Simulation summary

Crystal; Space group; Theory; Result
BaCuSbTe₃; P2₁/m; r2SCAN+rVV10; elastic stiffness C46 1.0 GPa
SrAg₃S₃; R3̄; DFT (r2SCAN); g(EF) 0.72 per eV per atom
Fr4Ca3Br10; I4/mmm; r2SCAN+rVV10; effective mass of electrons 0.40 m_e
PdAu₂; I4/mmm; DFT (r2SCAN); Fermi-level DOS including spin-orbit effects 0.37 per eV per atom
PuCl4; P2/c; r2SCAN+rVV10; "hole effective mass at 9° from the c* axis 2.4 m_e; mh* along b 10 m_e; hole effective mass mh* at 9° from [100] 14 m_e"
Li₂NpCl₆; P4₂/mnm; DFT (r2SCAN); ab-plane effective electron mass 11 m_e
VMoB₂; Amm2; DFT (r2SCAN); "electron occupation of the 3d subshell per vanadium atom 3.9; occupied V 3d band center relative to the Fermi level -2.77 eV; electron occupation of the 4d subshell per molybdenum atom 5.2; occupied Mo 4d band center relative to the Fermi level -3.74 eV; electron occupation of the 2p subshell per boron atom 2.5; occupied B 2p band center relative to the Fermi level -5.12 eV"
CdIn₂Se₄ (cadmium indium selenide); I4̄2m; r2SCAN+rVV10; "electron occupation of the 4d subshell per cadmium atom 10; barycentre of the filled part of the Cd 4d band referenced to the valence band edge Ev -7.89 eV; electron occupation of the 5s subshell per indium atom 1.0; barycentre of the filled part of the In 5s band referenced to the valence band edge Ev -5.84 eV; electron occupation of the 5p subshell per indium atom 1.6; electron occupation of the 4p subshell per selenium atom 4.7"
Ba₃LaS₄; Cmmm; r2SCAN+rVV10; enthalpy of formation -2.42 eV/atom
C₆H₈ClCuN₂; C2/c; r2SCAN+rVV10; "conduction-band effective mass at 18° from the a axis 11 m_e; electron effective mass along b 17 m_e; effective electron mass at 18° to the ab-plane normal 26 m_e"
Tm₂Ni₃B₆; Cmmm; DFT (r2SCAN); "width of the energy range where the principal components of Re ε differ in sign 0.00 eV; average imaginary part of the interband relative permittivity (800–2500 nm) 36"
K₆SI₂Cl₂; C2/m; r2SCAN+rVV10; mh at 5° to [001] 20 m_e